Computed values

aqueous conversion of [Ag(C10H12N2O8)(H2O)]³⁻ (roughly trigonal bipyramidal, singlet, ligand bound by 2 amine N and 2 carboxyl O) to [Ag(C10H12N2O8)]³⁻ (trigonal bipyramidal, singlet, ligand bound by 2 amine N and 3 carboxyl O), balanced by liquid water; ligand, in any protonation state: ethylenediaminetetraacetate
functional: ωB97M-V/SMD//B3LYP-D4 with no outer waters
remark: not checked against measurements
change in standard Gibbs free energy at 25 °C: -2.8 kJ/mol

InP, Se–vacancy complex (Se$_{P}$–V$_{P}$), charge +1, spin 1/2, about C1 symmetry, nucleus: P with 4 In at 2.55 to 2.56 Å, 2.56 Å from the atom with the most spin
functional: PBEsol on HSE06 geometries
remark: this charge is never the stable one; the isotropic part lacks core polarization; in a test radical the isotropic part was over 25% off the all-electron value
isotropic hfcc a(³¹P): 106 MHz
b(³¹P) (A∥ = a + 2b): 14.9 MHz

Ge in Fd$\bar{3}$m, no. 227, ordered alloy formed by replacing 1 out of every 16 Ge atoms with Be, cell formula Ge$_{15}$Be, SG F$\bar{4}$3m, charge 0, shear plane (111), shear direction [11$\bar{2}$], other σ$_{ij}$ = 0
functional: HSE06 on r2SCAN geometries
remark: not checked against measurements; a rough estimate, from a coarse k-mesh; earlier instabilities weren't tested
theoretical strength in shear τ$_{th}$ (estimated at the strain of the r²SCAN stress peak): 6.17 GPa

As in bcc Mo at the Σ = 3 symmetric tilt boundary, GB plane (112), rotation axis [1$\bar{1}$0], Γ = 1/0.73 atoms/nm²
functional: DFT (r2SCAN)
remark: not checked against measurements
energy change on moving the solute from a substitutional site in bulk Mo to its most stable site on either fracture surface: -2.88 eV

Rh(CH$_{2}$CHCH$_{2}$)(CO)$_{2}$* dissociation to Rh(CH$_{2}$CCH$_{2}$)(CO)$_{2}$* + H* on the Si-terminated (011) surface of MnP-type RhSi, axes ordered b < a < c, with a precoverage of 12.6 Si per nm², surface cell area 1.58 nm²
functional: harmonic transition-state theory on RPBE//rev-vdW-DF2
remark: the barrier may be too high, as the path starts above the reactants' lowest state; the search may have missed a lower arrangement of the layer; may be too fast, as any rise to the separated fragments isn't counted
log10 of the reactive sticking probability at 300 °C: -17.1

InF3(01-12), reaction In(OH)2* + F* + H2O(g) → In(OH)3* + HF(g) at a top In atom (originally bonded to 6 F), 1.17 nm² cell
functional: ωB97M-V//r2SCAN+rVV10
remark: not checked against measurements
reaction energy of the ligand uptake step: 0.10 eV

adsorbed CH$_{3}$CH$_{2}$OH on Ru(0001) bearing 1.3 preadsorbed 2,3-dimethylbutadiene (dmbd) molecules per nm², 1.59 nm² cell, dmbd: 2,3-dimethylbutadiene
functional: RPBE//rev-vdW-DF2
remark: the same calculation in rev-vdW-DF2 missed its lab check on clean surfaces; the clean surface's cell may differ in width
change in E$_{ads}$ with respect to the pristine surface (positive = less strongly bound): 0.14 eV

reaction Ir(EtCp)(chd)* → Ir(cyclo[CH2CHCHCHCHCH])(EtCp)* + H* on Ir(111), chd: 1,3-cyclohexadiene
functional: harmonic transition-state theory on optB88-vdW//rev-vdW-DF2
remark: the same calculation in rev-vdW-DF2 missed its lab check on barriers; an adsorbate's ring lies on the surface, and has nearly left its metal
lg(k$_{rev}$/s⁻¹) at 300 °C, site-normalised, unit coverages: -12.5

porous OSG (SiCOH) network of composition Si$_{27}$C$_{18}$O$_{45}$H$_{54}$ with three Si atoms for every two methyl groups, reaction Si-CH3 + CH3OH → Si-OCH3 + CH4 of one molecule with one Si-CH3 bond, single typical site: bond length 1.84 Å, Si under attack with 3 O and 1 C neighbors, departing C with 3 H and 1 Si neighbors and angles to the bond of 109°, 111° and 112°
functional: PBE0-D3(BJ) on r2SCAN+rVV10 geometries
remark: the glass is a bond-switching model
calculated band gap E$_{g}$ at Γ of the pristine host (no molecule present): 7.70 eV
calculated Γ-point band gap of the supercell in the pre-reaction complex: 6.80 eV
calculated transition-state band gap at Γ: 6.82 eV
calculated E$_{g}$ (supercell, Γ, product state): 7.66 eV

cation-anion co-doped HfO$_{2}$ (La on 6.25% of metal sites, H on 3.12% of anion sites) in the antipolar orthorhombic Pbca phase, fully relaxed Hf$_{30}$La$_{2}$O$_{62}$H$_{2}$ supercell, one special quasi-random structure
functional: HSE06 on r2SCAN+rVV10 geometries
remark: not checked against measurements
E$_{HOMO}$ − E$_{HOMO}$(polar Pca2_1 phase), anion-aligned: -0.02 eV
ΔE$_{CBM}$ vs polar Pca21 phase (anion alignment): -0.12 eV

Ru–Bi pair (neutral atoms, isolated), lowest-lying state found, central collision (b = 0), energy in the centre-of-mass frame
functional: scalar-relativistic CCSD(T)
remark: not checked against measurements
minimum internuclear distance at a collision energy of 300 eV: 1.010 Å

m-ZrO$_{2}$, Ga–F complex (Ga$_{Zr}$–F$_{i}$), charge -1, spin 1/2, about C1 symmetry, nucleus: F with 3 Zr at 2.15 to 2.68 Å and 3 O at 2.38 to 2.45 Å, part of the defect, 2.38 Å from the atom with the most spin
functional: PBEsol on HSE06 geometries
remark: this charge is never the stable one
Voronoi atomic spin population ρ: 0.002 electrons

cubic RuSi in Pm$\bar{3}$m, no. 221, vacancy-mediated migration of In, occupying the Ru lattice site, associated with a missing Ru atom
functional: DFT (r2SCAN)
remark: not checked against measurements; may not be converged with the cell's size
vacancy–solute binding energy, positive for attraction: 0.49 eV

BPSG (Si$_{28}$B$_{6}$P$_{4}$O$_{75}$ model, Si:B:P = 14:3:2), reaction P-O + H2S → P-SH + H-O of one molecule with one P-O bond, at a representative 1.57 Å P–O bond, attacked P coordinated by 4 O, leaving O by 1 P and 1 Si, P–O–Si angle 123°
functional: PBE0-D3(BJ) on r2SCAN+rVV10 geometries
remark: not checked against measurements; the glass is a bond-switching model
pre-reaction complex (PRC) formation energy from the free gas molecule and the empty glass host: -0.32 eV

amorphous Ga-Zn oxide (Ga:Zn = 2:1), O atom (bonded to 3 Ga; 2.49 Å from the defect) at an O vacancy with one H 2.2 Å away (charge -1; as H on metal; the missing O was bonded to 2 Ga and 1 Zn; the metals nearest to the vacant site are Ga at 1.2 Å, Zn at 1.9 Å, Ga at 2.4 Å, Ga at 2.7 Å and Zn at 3.1 Å)
functional: LAK on r2SCAN geometries
remark: such values missed their lab check; a learned potential made the glass; metals trap two of the electrons
nuclear quadrupole coupling constant C_Q of ¹⁷O: 5.23 MHz

a-In-Ga-O (cation ratio In:Ga = 1:2), Ga atom (bonded to 4 O; 3.67 Å from the defect) at an O vacancy (charge +2; the missing O was bonded to 1 In and 2 Ga; nearest metals In at 2.1 Å, Ga at 2.2 Å, Ga at 2.4 Å, Ga at 3.0 Å and Ga at 3.7 Å)
functional: DFT (r2SCAN)
remark: such values missed their lab check; a learned potential made the glass; includes a lasting rearrangement of the glass
C_Q (e²qQ/h) of ⁷¹Ga: -13.1 MHz
EFG asymmetry parameter η: 0.63